DFT results

compound; symmetry; system; functional; remark; ΔEb for electron capture, q = -1 (classical, from potential energy curves along the configuration coordinate) [eV]; electron capture barrier from Marcus theory (initial charge state -1) [eV]
monoclinic hafnium(IV) oxide; P2_1/c, monoclinic; vacancy on the O sublattice complexed with a Sn atom occupying a Hf lattice site (V_O–Sn_Hf), on the O site with 3 Hf neighbours at a mean 2.08 Å, net spin 1 μB at charge -1 and 0 μB at charge -2; r²SCAN; such barriers missed their lab check, and real ones can be far lower; 0.07; 0.07